DFT results

At the OFR2 level, tetragonal Y₄Pd₃Pt in P4/mmm shows a computed band gap of 0.00 eV.
According to r2SCAN+D4, C7H5NS5 in P-1 (remark: doubtful: the cells may differ in a second way, such as a distortion that only some of them made, so their differences needn't come from the stated change) has a computed band gap of 1.17 eV.